DFT results

a-InGaZnO4 cooled at a rate of 270 × 10¹² K/s, O atom (bonded to 3 In; 3.49 Å from the defect) at interstitial H (charge -1; as a hydroxyl; nearest metals Ga at 2.3 Å, Ga at 2.8 Å, In at 3.3 Å, In at 3.3 Å and In at 3.6 Å) / HSE06 on r2SCAN geometries (remark: such values missed their lab check; a learned potential made the glass; metals trap two of the electrons, and in HSE06 such forms are almost never as stable as charge +1) / oxygen-17 quadrupolar coupling C_Q: 5.28 MHz